| Formula | Space group | System | Theory | Calculated E_gap [eV] |
|---|---|---|---|---|
| KRhSe2 | R3m | (11-20) surface, 9.6 Å film | HSE06 | 0.83 |
| Sr3SeTe2 | P-3m1, #164 | - | GW (G0W0 from r2SCAN) | 2.98 |
| Mg2Al3InTe8 | Pm, #6 | - | r2SCAN | 1.38 |
| In7GaSe8 | R3m | sheet, 2 layers | HISS | 2.14 |
| Si4CGe3 | I-42m, #121 | - | HSE06 | 0.81 |
| Li2Nb2Se3S | P3m1, #156 | - | HISS | 1.13 |
| SrPdGa2 | R-3m, #166 | (11-20) facet, t_film = 4.3 Å | LDA | 0.00 |
| CsRb4Br5 | Immm, #71 | (100) facet, t_film = 9.8 Å | PBEsol | 3.83 |
| La3GeS2 | P-3m1 | (11-20) surface, 10.6 Å film | HSE06 | 0.00 |
| half-Heusler MnPtSn | F-43m, #216 | - | TM | 0.00 |
| Sr4SbAsBr2 | I-4m2, #119 | - | vdW-DF2 | 1.10 |
| NiIn2 | Fddd, #70 | (010) facet, t_film = 11.7 Å | PBEsol | 0.00 |
| GaAl4P2As3 | I-4m2, #119 | (100) facet, t_film = 4.0 Å | HSE06 | 2.72 |
| CaZnSn | F-43m, #216 | (110) facet, t_film = 9.3 Å | r2SCAN+D3(BJ)-ATM | 0.00 |
| TaSiGe2 | P-4m2 | - | r2SCAN | 0.00 |
| Sr4SiGeO8 | F222, #22 | - | PBEsol | 3.66 |
| SrMgZn2F8 | Cmmm | (010) surface, 10.6 Å film | HSEsol | 6.53 |
| NiCu2Al3 | P4/mmm, #123 | - | HSE03 | 0.00 |
| Zr3Ru2Si4 | C2/m, #12 | - | HSE12 | 0.00 |
| Sc2Cu2In | P4/mbm, #127 | (101) facet, t_film = 12.3 Å | BEEF-vdW | 0.00 |
| Ta2RuN3 | P-62m, #189 | - | r2SCAN | 0.00 |
| CaCo2Sn2 | I4/mmm | (101) surface, 3.9 Å film | WC | 0.00 |
| Ca3In3Sn2 | Cmcm, #63 | (001) facet, t_film = 16.3 Å | HSE06 | 0.00 |
| K2MnI5 | I4mm, #107 | (100) facet, t_film = 12.5 Å | PBEsol | 0.49 |